Crystal & Space group & Method & Result \\
\hline
tetragonal Ba-La-Pt compound Ba$_{2}$LaPt & P4/nmm & r2SCAN & shortest La–Pt bond length 2.92 Å; shortest Ba–Pt bond length 3.11 Å; nearest-neighbour Ba–Ba distance 4.26 Å \\
hexagonal Sc-Rh-Ga-Sn compound Sc$_{3}$RhGa$_{3}$Sn$_{2}$ & P$\bar{6}$2m & r2SCAN & density of states at the Fermi level 0.28 per eV per atom \\